First-principles data

crystal, space group, case, method, remark, result
Mg₃Zn₄Te₇, "R3m, no. 160", -, DFT (PBEsol), -, mean electron mass 0.11 m_e
Zr₂CrIr, "Cmmm, no. 65", -, DFT (PBEsol), doubtful: it relaxed to a cell whose proportions differ from the given one's by over 8%, density of states within about 0.4 eV of the Fermi level 0.849 states/eV per atom; spin polarisation near the Fermi level -35.37 %; highest zone-centre vibration of the computed cell 236.0 cm⁻¹; largest spin moment on one atom 1.108 μB
ordered Ba₀.₂Ca₀.₈Te, "C2/m, no. 12", -, MACE-MPA-0 (machine-learned potential), without LO-TO splitting, top optical phonon 175 cm-1
MgCd3S4, P3m1, -, r2SCAN meta-GGA, without LO-TO splitting, top optical phonon 362 cm-1
Mg₂AsN₃, "Cmc2₁, no. 36", fixed Mg₂SbN₃ cell, r2SCAN meta-GGA, -, mean distance to the nearest neighbour 1.934 Å; mean distance from the As site to its 4 nearest neighbours 1.859 Å
Zr₄VWN₆, "C2/m, no. 12", -, SevenNet-0 (machine-learned potential), not the ground state, bulk modulus 265 GPa
ordered SrBr₀.₇₅Cl₁.₂₅, "Pm, no. 6", -, DSH, -, calculated band gap 8.0 eV
L12 NbIr₃, -, -, r2SCAN meta-GGA, -, "density of states within about 0.2 eV of the Fermi level 0.344 states/eV per atom; mean Fermi velocity 6.540 10⁵ m/s; Drude plasma energy (mean over directions) 5.532 eV; resistivity times mean free path, ρλ (mean over directions) 12.77 10⁻¹⁶ Ω m²"
IrCo₃Al₄, "P4/mmm, no. 123", -, DFT-LDA, -, density of states within about 0.2 eV of the Fermi level 0.451 states/eV per atom
wolframite-type nickel molybdate, -, -2.4% [100] uniaxial strain, HSE06 hybrid DFT, not the ground state, lowest optical phonon at the zone centre (negative if imaginary) 102.5 cm⁻¹
ZnCd₂C₃N₆, "C2/m, no. 12", biaxially strained by +1% in the (010) plane, PET-MAD-S 1.6 (machine-learned potential), -, "energy relative to the unstrained cell 1.603 meV/atom; mean in-plane stress, positive in tension 2.072 GPa"
CoAu₃, "P4/mmm, no. 123", -, HSE06 hybrid DFT, not the ground state, calculated band gap 0.0 eV
LiSrP, P-6m2, -, AM05, -, volume 22 Å³/atom
Cs₅CuO₂Te, "P4/mmm, no. 123", -, GAM, -, mean electron mass 0.48 m_e
PdZn₃, "Cmcm, no. 63", -, DFT (PBEsol), -, energy of formation -0.3 eV/atom
Ag2ZnSiS4, Pc, -1% uniaxial strain along [001], r2SCAN meta-GGA, without LO-TO splitting, top optical phonon 519 cm-1
Sc₃S₂, "R3̄m, no. 166", "+2.4% [0001] uniaxial strain, lateral dimensions fixed", HSE06 hybrid DFT, -, density of states within about 0.2 eV of the Fermi level 0.576 states/eV per atom
TiSi2-type titanium digermanide, -, -, HSE03, -, density of states within about 0.2 eV of the Fermi level 0.296 states/eV per atom
Ba₂PI, "P3̄m1, no. 164", -, DFT (PBEsol), without LO-TO splitting, top optical phonon 224 cm-1
Ca₂Cu₂In, "Immm, no. 71", fixed Ba₂Cu₂In cell, HSE12s, -, calculated band gap 0.0 eV
Mo₃In, "P4/mmm, no. 123", -, PBEsol+SOC, -, density of states within about 0.2 eV of the Fermi level 0.683 states/eV per atom; mean Fermi velocity 3.085 10⁵ m/s
RbY₂InS₄, "P6̄m2, no. 187", "+2% equibiaxial strain in (112̄0), other strain components zero", r2SCAN meta-GGA, -, lowest optical phonon at the zone centre (negative if imaginary) 27.25 cm⁻¹; mean electronic relative permittivity 5.516; long-wavelength refractive index (mean over directions) 2.349
Pt₂Al₃, "I4/mmm, no. 139", -, PET-MAD-S 1.6 (machine-learned potential), -, lowest optical phonon at the zone centre (negative if imaginary) 82.24 cm⁻¹
Ga5P4Sb, Imm2, -, DFT (PBEsol), without LO-TO splitting, top optical phonon 375 cm-1